[r2SCAN+rVV10] unpassivated clean InP(110) surface, neutral Te atom on P's site, surface cell area 1.47 nm²: average Te–host bond length in the topmost atomic layer = 2.85 Å, avg. Te-host bond length (Te in atomic layer 2) = 2.87 Å, d_mean of the Te–host bonds, Te in the 3rd atomic layer = 2.87 Å, mean length of the Te atom's bonds to the host in the fourth atomic layer = 2.85 Å, mean bond length ⟨d(Te–host)⟩ for Te at a site in the 6th atomic layer = 2.85 Å
[r2SCAN+rVV10] adsorbate-free Si(001)-(2×1), neutral Te atom on Si's site, surface cell area 2.36 nm² (remark: a structure isn't fully relaxed): mean Te–host bond length in the ninth atomic layer = 2.65 Å